PET-OMat-S+D3(BJ) (machine-learned potential) gives As_Te in ordered MoS1.5Te0.5 in P3m1 (1 out of 4) an energy of substitution of -0.01 eV.
PBE+D3(BJ) gives Si_N in wurtzite GaN in P6_3mc (1 out of 18) (remark: doubtful: it includes the strain energy of another functional's geometry) an energy of substitution of 5.32 eV.
r2SCAN+rVV10 predicts that In_Zr in ordered Hf0.75Zr0.25O2 in P-42m (1 out of 4) (remark: doubtful: it includes the strain energy of another functional's geometry) has an energy of substitution of 8.27 eV.
PBE predicts that N substituting for C (site 2 of 2) in W2C in P-31m (1 in 9) (remark: doubtful: it includes the strain energy of another functional's geometry) has an energy of substitution of -0.31 eV.
r2SCAN gives Bi_Ta in TaSe2 in P6_3/mmc (1 out of 8) (remark: doubtful: it includes the strain energy of another functional's geometry) an energy of substitution of 3.67 eV.
r2SCAN predicts that Ca_Rb in RbZn4As3 in P4/mmm (1 out of 4) (remark: doubtful: it includes the strain energy of another functional's geometry) has an energy of substitution of 0.48 eV.
r2SCAN predicts that Sb_Mg in ordered Mg0.25Cd0.5Zn0.25O in P3m1 (1 out of 4) (remark: doubtful: it includes the strain energy of another functional's geometry) has an energy of substitution of 4.19 eV.
r2SCAN predicts that Hg_P in a sheet of MgP2SnS6 (1 out of 6) (remark: doubtful) has an energy of substitution of 2.62 eV.